At the r²SCAN level, LiAgLu2Te4 [P2/m] shows an energy of mixing from LiLuTe2 and AgLuTe2 in the P-3m1 structure of 1.566 meV/atom.